Computed values

Within r²SCAN+rVV10, NpPd2Sb [Fm-3m] is found to have a net magnetic moment of 0.00 μB per atom.
CsMn2TeF3 [I-4m2] was studied in r2SCAN, where its lead of the best altermagnetic order over the best other equals -17.8 meV per magnetic atom.